Simulation summary

Formula, Symmetry, Case, Theory, Remark, Result
amorphous indium gallium zinc oxide with an atomic ratio of In:Ga:Zn = 1:1:2, -, "Zn atom (neighbours O at 1.86, 1.90 and 1.96 Å; nearest metal Zn at 2.72 Å; 2.11 Å from the defect) at an O vacancy (charge +2; the missing O was bonded to 2 In and 2 Zn; nearest metals Zn at 2.1 Å, In at 2.1 Å, In at 2.5 Å, Zn at 2.7 Å and Zn at 3.3 Å)", r2SCAN, "not checked against measurements; a learned potential made the glass; without the cell's charged background, about 0.2 eV higher per unit of positive charge; with the core hole its sign may differ", initial-state Zn 1s binding-energy shift (relative to its element's mean in the defect-free film) 1.13 eV; initial-state Zn 1s binding-energy shift (relative to the same atom without the defect) 0.88 eV
amorphous Al2O3 with a surface OH density of 7.2 nm⁻², -, "surface O atom (bonded to Al, and to Ta of the adsorbate; level with the adsorbate-free surface's top heavy atom) beside intact adsorbed TaCl5, adsorption density 0.90 nm⁻²", r2SCAN on r2SCAN+rVV10 geometries, "one small patch, and a learned potential made the glass; the surface is metastable, as it has a lower form; a bond of the surface opens", "Bader charge of O (ground state) -1.27 e; Bader charge of O (with the core hole, counting its charge) -0.78 e"
ethanethiol (EtSH) on the bare (110) facet of NiAl, -, "adsorbed without dissociation, 1.08/nm²", r2SCAN+rVV10, -, deformation energy of the surface 0.23 eV; deformation energy of the adsorbate 0.01 eV; interaction energy of the deformed adsorbate and surface -1.06 eV; nonlocal dispersion term of the adsorption energy -0.28 eV
reaction [Co(H2O)6]³⁺ + C2H3O2⁻ ⇌ [Co(C2H3O2)(H2O)5]²⁺ + H2O in aqueous solution, -, "ligand, in any protonation state: acetate", PBE0-D3(BJ)/SMD//B3LYP-D4 with no outer waters, the same calculation in ωB97M-V/SMD missed its lab check; the method's mean absolute error on like measurements is 8.8 log units, log10 of the binding constant at 25 °C 18.5
TiB2, P6/mmm, "H migration by the interstitial mechanism, at the highest saddle for diffusion within the (001) plane, H next to 2 B and 2 Ti", r2SCAN, -, shortest H-B distance 1.33 Å; shortest H-Ti distance 1.71 Å; distance of H from the nearest ideal B site 1.24 Å; length of H's hop 0.96 Å
half-cell reaction [SbCl2(OH)4]⁻ + 2 H⁺ + 2 e⁻ ⇌ [SbCl2(OH)2]⁻ + 2 H2O (aqueous), -, -, LC-ωPBE-D3(BJ)/SMD//B3LYP-D4 with no outer waters, the same calculation in ωB97M-V/SMD missed its lab check; the method's mean absolute error on like measurements is 0.44 V, standard reduction potential vs SHE 0.67 V
"Si0.5Ge0.5(100)-(2×1), with one H on each dimer atom", -, "Hf atom (in C4H12HfO4; bonded to 4 O, and to Ge of the surface) of reacted Hf(OMe)4 (inserted into a surface Ge-Si bond), coverage 0.82 per nm²", r2SCAN on r2SCAN+rVV10 geometries, one random arrangement of the alloy; other products may be lower, "Bader charge of Hf (ground state) 2.42 e; Bader charge of Hf (with the core hole, counting its charge) 2.38 e; adsorbate's gain of Bader electrons with the core hole (which overstates the charge transfer) 0.47"
a free-standing (001) film of 6 cation layers cut from monoclinic (P21/c) Hf0.5Zr0.5O2, -, "Hf and Zr in alternate planes, with 2 NH3 taken up on each face per 27 Å² cell", HSE06 on r2SCAN+rVV10 geometries, not checked against measurements, "surface energy (mean of both faces, relative to the crystal and free NH3 at 0 K) 0.50 J/m²; energy relative to the bulk monoclinic (P21/c) phase and free NH3 at 0 K 137.9 meV per cation; energy of the crystal that it was cut from relative to the bulk monoclinic (P21/c) phase 0.1 meV per cation; energy change from the bare film (per NH3 taken up, negative if favorable) -0.866 eV"
single gas-phase pair of neutral O and Cs atoms, -, "lowest electronic state found, head-on collision, vs. center-of-mass energy", scalar-relativistic Hartree-Fock, not checked against measurements, distance of closest approach (at 1000 eV) 0.4781 Å; distance of closest approach (at 3000 eV) 0.3112 Å
a-In-Ga-Zn-O (In:Ga:Zn = 1:1:4) containing an H_i defect, -, "3-site mean, nearest metal neighbours of the hydroxyl O: 1 In, 1 Zn", HSE06, a learned potential made the glass; not checked against measurements, "lowest single-hop barrier (charge +1, the proton moves to another O) 0.70 eV"
"slab model of the orthorhombic Pca21 ZrO2 (001) surface (free-standing, 6 cation layers)", -, "bulk P ∥ c, 1 NH3/face taken up in a 27 Å² cell, P+ and P− faces as cut", PBEsol on r2SCAN+rVV10 geometries, "not checked against measurements; the film left that phase as it relaxed, and what it became depends on the search", "excess energy per surface area (mean of both faces, relative to the crystal and free NH3 at 0 K) 0.692 J/m²; energy relative to the bulk monoclinic (P21/c) phase and free NH3 at 0 K 244.4 meV per cation"
one He atom on free-standing graphene with a six-atom hole (one ring) whose 6 rim atoms each carry one H, -, at the penetration transition state, r2SCAN+rVV10, -, distance from the sheet's mid-plane 0.00 Å; lateral distance from the defect's centre 0.00 Å; Bader charge of He -0.02 e; shortest distance from the guest He to the sheet's H 1.84 Å; widening of the opening (mean in-plane move of the nearest atoms away from the guest) 0.02 Å; largest displacement of an atom of the sheet 0.46 Å
amorphous indium gallium zinc oxide with an atomic ratio of In:Ga:Zn = 1:3:6, -, "Ga atom (bonded to 4 O; 3.80 Å from the defect) at an O vacancy holding one H (charge -1; as H on metal; the missing O was bonded to 1 Ga and 3 Zn; nearest metals Ga at 1.7 Å, Zn at 2.0 Å, Zn at 2.7 Å, Zn at 3.1 Å and Zn at 3.2 Å)", r2SCAN, "such values missed their lab check; a learned potential made the glass; it may ionize in a larger cell; metals trap two of the electrons, and in HSE06 such forms are almost never as stable as charge +1", quadrupole coupling C_Q of ⁷¹Ga 14.9 MHz; field-gradient asymmetry η 0.47
single gas-phase pair of neutral Sb and Re atoms, -, "zero of energy at infinitely separated atoms, lowest electronic state obtained", scalar-relativistic LDA, not checked against measurements, interaction energy (0.9 Å apart) 461.8 eV; interaction energy (1 Å apart) 291.8 eV
OCHNCHC(O)O_ads on copper (111), -, -, rev-vdW-DF2, this method missed its lab check, "formation energy (against H2O(g), CH4(g), NH3(g) and H2(g)) 5.66 eV"
OH-terminated amorphous SiO2 (4.1 OH nm⁻²), -, "bis(cyclopentadienyl)ruthenium adsorbed, 10 Pa gas pressure, 1.45 nm² cell", transition-state theory on optB88-vdW//r2SCAN+rVV10, not checked against measurements; one patch of a glass that a learned potential made; the slab has a lower form, "log10 of the equilibrium fractional coverage by the intact molecule, ignoring reactions (250 °C) -2.5"